Computed values

formula	system	theory	remark	standard electrode potential vs SHE [V]
the aqueous half-reaction [RuF3(OH)2(H2O)]⁻ + e⁻ ⇌ [RuF3(OH)2(H2O)]²⁻	-	PBE0-D3(BJ)/SMD//B3LYP-D4 with 12 explicit outer waters	the method's mean absolute error on like measurements is 0.19 V	0.17
aqueous half-reaction [SnF3(OH)(H2O)2] + 2 e⁻ ⇌ [SnF3(OH)]²⁻ + 2 H2O	-	ωB97M-V/SMD//B3LYP-D4 with 12 explicit outer waters plus a DLPNO-CCSD(T) correction found without them	the method's mean absolute error on like measurements is 0.09 V	-0.39
aqueous half-reaction [CeF6]²⁻ + e⁻ ⇌ [CeF6]³⁻	-	LC-ωPBE-D3(BJ)/SMD//B3LYP-D4 with no outer waters and a literature proton hydration energy	the same calculation in ωB97M-V/SMD missed its lab check; the method's mean absolute error on like measurements is 0.44 V	-0.09
the aqueous half-reaction [Ir(OH)4(H2O)2] + e⁻ ⇌ [Ir(OH)4(H2O)2]⁻	-	r2SCAN-D4/SMD//B3LYP-D4 with 12 explicit outer waters	the method's mean absolute error on like measurements is 0.30 V	0.03
aqueous half-reaction [SeO2(OH)2] + 2 e⁻ ⇌ [SeO3]²⁻ + H2O	-	ωB97M-V/SMD//B3LYP-D4 with 12 explicit outer waters	the method's mean absolute error on like measurements is 0.19 V; a structure keeps a stray imaginary mode; a species often fell apart among outer waters	0.73
aqueous half-reaction [Cu(H2O)6]³⁺ + e⁻ ⇌ [Cu(H2O)6]²⁺	-	ωB97M-V/SMD//B3LYP-D4 with 12 explicit outer waters	the method's mean absolute error on like measurements is 0.19 V; a species often fell apart among outer waters	2.74
one-electron reduction of [V(OH)₂(H₂O)₄]⁺ to [V(OH)(H₂O)₅]⁺ with uptake of one H⁺ in water	-	ωB97M-V/C-PCM//B3LYP-D4 with no outer waters	the same calculation in ωB97M-V/SMD missed its lab check	-0.30
half-reaction [Fe(C₂O₄)(H₂O)₄]⁺(aq) + e⁻ → [Fe(C₂O₄)(H₂O)₄](aq)	ligand, in any protonation state: oxalate	PBE0-D3(BJ)/SMD//B3LYP-D4 with 12 explicit outer waters	the method's mean absolute error on like measurements is 0.19 V	0.66
the aqueous half-reaction [Fe(C6H5O7)(H2O)3] + e⁻ ⇌ [Fe(C6H5O7)(H2O)3]⁻	ligand, in any protonation state: citrate	r2SCAN-D4/SMD//B3LYP-D4 with no outer waters and a literature proton hydration energy	the same calculation in ωB97M-V/SMD missed its lab check; the method's mean absolute error on like measurements is 0.26 V	-0.12
aqueous half-reaction [VOF3(H2O)2] + H⁺ + e⁻ ⇌ [VF3(OH)(H2O)2]	-	LC-ωPBE-D3(BJ)/SMD//B3LYP-D4 with no outer waters	the same calculation in ωB97M-V/SMD missed its lab check; the method's mean absolute error on like measurements is 0.44 V	0.89
the aqueous half-reaction [SnF(OH)4(H2O)]⁻ + 2 H⁺ + 2 e⁻ ⇌ [SnF(OH)2]⁻ + 3 H2O	-	PBE0-D3(BJ)/SMD//B3LYP-D4 with no outer waters	the same calculation in ωB97M-V/SMD missed its lab check; the method's mean absolute error on like measurements is 0.38 V	0.34
the aqueous half-reaction [Fe(C2H9N2)(OH)(H2O)4]³⁺ + e⁻ ⇌ [Fe(C2H8N2)(H2O)4]²⁺ + H2O	ligand, in any protonation state: ethylenediamine	r2SCAN-D4/SMD//B3LYP-D4 with 12 explicit outer waters	the method's mean absolute error on like measurements is 0.30 V	0.26
aqueous half-reaction [MoOF2(OH)(H2O)2] + e⁻ ⇌ [MoF2(OH)3(H2O)]⁻	-	PBE0-D3(BJ)/SMD//B3LYP-D4 with no outer waters and a literature proton hydration energy	the same calculation in ωB97M-V/SMD missed its lab check; the method's mean absolute error on like measurements is 0.38 V; a structure keeps a stray imaginary mode	-0.58
aqueous half-reaction [Cu(NO3)(H2O)5]⁺ + e⁻ ⇌ [Cu(NO3)(H2O)3] + 2 H2O	ligand, in any protonation state: nitrate	ωB97M-V/SMD//B3LYP-D4 with 12 explicit outer waters	the method's mean absolute error on like measurements is 0.19 V	0.20
half-reaction [Pt(OH)₃(H₂O)₃]⁺(aq) + 2 e⁻ → [Pt(OH)₃(H₂O)]⁻(aq) + 2 H₂O	-	DLPNO-CCSD(T)/CBS//B3LYP-D4 plus ωB97M-V/SMD solvation with no outer waters and a literature proton hydration energy	the same calculation in ωB97M-V/SMD missed its lab check; the method's mean absolute error on like measurements is 0.29 V	0.68
aqueous half-reaction [VOCl2(OH)(H2O)2] + H⁺ + e⁻ ⇌ [VOCl2(H2O)3]	-	ωB97M-V/SMD//B3LYP-D4 with no outer waters	this method missed its lab check; the method's mean absolute error on like measurements is 0.49 V	1.50
aqueous half-reaction [Ti(OH)4(H2O)2] + H⁺ + e⁻ ⇌ [Ti(OH)3(H2O)3]	-	r2SCAN-D4/SMD//B3LYP-D4 with no outer waters	the same calculation in ωB97M-V/SMD missed its lab check; the method's mean absolute error on like measurements is 0.26 V	-1.01
aqueous half-reaction [Ru(OH)5(H2O)]⁻ + H⁺ + e⁻ ⇌ [Ru(OH)4(H2O)2]⁻	-	PBE0-D3(BJ)/SMD//B3LYP-D4 with 12 explicit outer waters	the method's mean absolute error on like measurements is 0.19 V	0.53
aqueous half-reaction [Ru(NH3)3(H2O)3]³⁺ + e⁻ ⇌ [Ru(NH3)3(H2O)3]²⁺	-	PBE0-D3(BJ)/SMD//B3LYP-D4 with 12 explicit outer waters	the method's mean absolute error on like measurements is 0.19 V	0.25
the aqueous half-reaction [Au(H2O)4]³⁺ + 2 e⁻ ⇌ [Au(H2O)2]⁺ + 2 H2O	-	r2SCAN-D4/SMD//B3LYP-D4 with no outer waters and a literature proton hydration energy	the same calculation in ωB97M-V/SMD missed its lab check; the method's mean absolute error on like measurements is 0.26 V	2.05
coupled transfer of 2 e⁻ and 2 H⁺ to the [SnF₂(OH)₃(H₂O)]⁻ anion in water to form [SnF₂(OH)]⁻ plus 3 H₂O	-	ωB97M-V/C-PCM//B3LYP-D4 with no outer waters	the same calculation in ωB97M-V/SMD missed its lab check	0.30
coupled transfer of 2 e⁻ and 2 H⁺ to the [Pd(OH)₅(H₂O)]⁻ anion in water to form [Pd(OH)₃(H₂O)]⁻ plus 2 H₂O	-	PBE0-D3(BJ)/SMD//B3LYP-D4 with no outer waters	the same calculation in ωB97M-V/SMD missed its lab check; the method's mean absolute error on like measurements is 0.38 V	1.43
aqueous half-reaction [CrO3F2]²⁻ + H2O + 3 H⁺ + 3 e⁻ ⇌ [CrF2(OH)3(H2O)]²⁻	-	r2SCAN-D4/SMD//B3LYP-D4 with no outer waters	the same calculation in ωB97M-V/SMD missed its lab check; the method's mean absolute error on like measurements is 0.26 V	0.70
the aqueous half-reaction [SnCl3(OH)(H2O)2] + 2 e⁻ ⇌ [SnCl3(OH)]²⁻ + 2 H2O	-	ωB97M-V/SMD//B3LYP-D4 with 12 explicit outer waters plus a DLPNO-CCSD(T) correction found without them	the method's mean absolute error on like measurements is 0.09 V; a species often fell apart among outer waters	-0.16